YHfAu₆ in Pmm2, no. 25 | r2SCAN meta-GGA | density of electronic states at εF 0.33 per eV per atom
Nb2O3F3 in R-3m | r2SCAN meta-GGA | density of electronic states at εF 0.31 per eV per atom
ordered PdGa₀.₅Al₀.₅ in P2₁, no. 4 | r2SCAN meta-GGA | density of electronic states at εF 0.25 per eV per atom
Hf₂Fe₅B₄ in Fmmm, no. 69 | r2SCAN meta-GGA | density of electronic states at εF 0.48 per eV per atom
MnRhS4 in P21/c | r2SCAN meta-GGA | density of electronic states at εF 0.015 per eV per atom
La₂Mg₄NiPt in Amm2, no. 38 | r2SCAN meta-GGA | density of electronic states at εF 0.55 per eV per atom
Ti₃Ni₇P₄ in C2/m, no. 12 | r2SCAN meta-GGA | density of electronic states at εF 0.52 per eV per atom
Mg₃PdAu₂ in P4/mmm, no. 123 | r2SCAN meta-GGA | density of electronic states at εF 0.30 per eV per atom